r2SCAN+rVV10 predicts that the (010) surface of Ba2GeS4 [Pnma] (ending in S over Ba2GeS2, from the bulk band edges) has an ionization energy of 5.93 eV.
r2SCAN predicts that BaIr2Si9 (001) [#15] (outermost layer Si, subsurface 2 Si, from the bulk band edges) has an ionization energy of 4.47 eV.
r2SCAN gives Ce3AlVS7 (10-10) [#173] (outermost layer S, subsurface S and Ce, from the bulk band edges) an ionization energy of 4.71 eV.
HSE06 predicts that CdZnSe2 (100) [#115] (outermost layer CdSe, subsurface ZnSe, from the bulk band edges) has an ionization energy of 6.13 eV.